{"compound": "Y-Zn-Ga compound Y3Zn4Ga2", "space_group": "#12", "method": "r2SCAN", "PDOS(EF) of yttrium 4d orbitals per eV per atom of Y": 1.15, "PDOS(EF) of zinc 3d orbitals per eV per atom of Zn": 0.018, "PDOS(EF) of gallium 4s orbitals per eV per atom of Ga": 0.011, "PDOS(EF) of gallium 4p orbitals per eV per atom of Ga": 0.32}